Simulation summary

Within rev-vdW-DF2, Pt in place of one Ru atom 4.3 Å below the Al-terminated RuAl(100) surface is found to have a perpendicular height of platinum measured from the outermost atoms of the clean surface of -4.29 angstrom, a Pt off-centering distance of 0.01 angstrom, a Pt–Al NN distance of 2.63 angstrom, a Pt–Ru NN distance of 2.97 angstrom, an AIM atomic charge q_Pt of -2.11 e and a greatest distance moved by a host atom of 0.06 angstrom. one platinum atom incorporated in MnP-type RhSi at the silicon lattice site 2.6 Å below the (011) surface terminated by silicon (shortest axis b, longest axis c) was studied in rev-vdW-DF2, where its perpendicular height of platinum measured from the outermost atoms of the clean surface equals -2.27 angstrom, its Pt off-centering distance equals 0.32 angstrom, its Pt–Si NN distance equals 2.46 angstrom, its Pt–Rh NN distance equals 2.63 angstrom, its AIM atomic charge q_Pt equals -0.66 e and its greatest distance moved by a host atom equals 0.58 angstrom.